Computed values

Q: What does transition-state theory on r2SCAN+rVV10 give for (cyclopentadienyl)trimethoxohafnium adsorbed on a-Si3N4 slab terminated by NH2 (4.3 nm⁻²) and NH (4.3 nm⁻²) (supercell area of 1.16 nm²) (remark: not checked against measurements; one patch of a glass that a learned potential made; the slab has a lower form)?
A: The Arrhenius parameter Ea of molecular desorption at 250 °C is 1.19 eV, the base-10 logarithm of the Arrhenius A factor for non-dissociative desorption in s⁻¹ at 250 °C is 22.6, the base-10 logarithm of the rate constant for desorption of the intact molecule in s⁻¹ at 150 °C is 8.5, the base-10 logarithm of the rate constant for desorption of the intact molecule in s⁻¹ at 250 °C is 11.2 and the base-10 logarithm of the rate constant for desorption of the intact molecule in s⁻¹ at 350 °C is 13.0.

Q: What does transition-state theory on r2SCAN+rVV10 give for RuO4 adsorbed on a full inhibitor layer of trimethoxy(propyl)silane (bound by Si(nPr)(OMe)3 + H* → SiC5H13O2* + CH4O; 2.8 per nm²) on amorphous SiO2 with 4.1 OH per nm² (1.45 nm² cell) (remark: not checked against measurements; one patch of a glass that a learned potential made; the slab has a lower form; with estimated vibrations)?
A: The Arrhenius parameter Ea of molecular desorption at 250 °C is 0.26 eV, the base-10 logarithm of the Arrhenius A factor for non-dissociative desorption in s⁻¹ at 250 °C is 15.4, the base-10 logarithm of the rate constant for desorption of the intact molecule in s⁻¹ at 150 °C is 12.2 and the base-10 logarithm of the rate constant for desorption of the intact molecule in s⁻¹ at 250 °C is 12.9.

Q: What does transition-state theory on rev-vdW-DF2//r2SCAN+rVV10 give for bis(ethylcyclopentadienyl)ruthenium adsorbed on a full inhibitor layer of acetic acid (bound by AcOH + OH* → C2H3O2* + H2O; 4.5 per nm²), less one molecule per cell, on hydroxylated monoclinic ZrO2(-111), with 4.5 bridging OH per nm² (1.33 nm² cell) (remark: not checked against measurements; with estimated vibrations)?
A: The Arrhenius parameter Ea of molecular desorption at 250 °C is 0.79 eV, the base-10 logarithm of the rate constant for desorption of the intact molecule in s⁻¹ at 150 °C is 8.8, the base-10 logarithm of the rate constant for desorption of the intact molecule in s⁻¹ at 250 °C is 10.6 and the base-10 logarithm of the rate constant for desorption of the intact molecule in s⁻¹ at 350 °C is 11.8.

Task: estimate the transition-state theory on optB88-vdW//r2SCAN+rVV10 result for MoCl5 adsorbed on a full inhibitor layer of butanethiol (bound by BuSH → C4H9S* + ½ H2; 5.7 per nm²), less one molecule per cell, on clean Ru(0001) surface (supercell area of 1.57 nm²) (remark: not checked against measurements; it binds more strongly between the inhibitors; the adsorbed precursor is ionized, so this holds only at about one per cell; with estimated vibrations).
Answer: Arrhenius parameter Ea of molecular desorption at 400 °C 1.80 eV, base-10 logarithm of the rate constant for desorption of the intact molecule in s⁻¹ at 250 °C -0.5, base-10 logarithm of the rate constant for desorption of the intact molecule in s⁻¹ at 400 °C 3.4 and base-10 logarithm of the rate constant for desorption of the intact molecule in s⁻¹ at 550 °C 5.8